First-principles data

Task: estimate the r²SCAN on r²SCAN+rVV10 geometries result for a free-standing (101) film of 6 cation layers cut from tetragonal (P42/nmc) HfO2 (indexed on a 3.6 × 3.6 × 5.2 Å cell, with 2 H2O taken up on each face, doped with 1 Ti for Hf per 45 Å² cell, dopants in the second cation layer at the face with the lower vacuum level before doping) (remark: not checked against measurements; the doped film is only metastable).
Answer: solution energy (taking up rutile TiO2 and giving off monoclinic HfO2) -0.032 eV per Ti